monoclinic O$_{2}$Zr [P2$_{1}$/c, monoclinic], fluorine on the oxygen site adjacent to gallium on the zirconium site (F$_{O}$–Ga$_{Zr}$), charge -1, spin 1/2, on the O site with 3 Zr at a mean 2.09 Å, about C1 symmetry, nucleus: Zr with 7 O at 2.03 to 2.30 Å, 3.44 Å from the atom with the most spin by PBEsol on HSE06 geometries (remark: this charge is never the stable one; the isotropic part is numerically unsure by about 3 MHz; the isotropic part lacks core polarization) -> isotropic hyperfine parameter a for zirconium-91 5.71 MHz
ordered Hf$_{0.5}$Zr$_{0.5}$O$_{2}$ [Pc, monoclinic], strontium on the hafnium site adjacent to titanium on the hafnium site (Sr$_{Hf}$–Ti$_{Hf}$), polar orthorhombic phase, Hf and Zr in alternate (001) planes, charge -1, spin 1/2, about C1 symmetry, nucleus: Zr with 7 O at 2.02 to 2.40 Å, 2.1 Å from the atom with the most spin by PBEsol on HSE06 geometries (remark: this charge is never the stable one; the isotropic part is numerically unsure by about 3 MHz; the isotropic part lacks core polarization) -> isotropic hyperfine parameter a for zirconium-91 9.29 MHz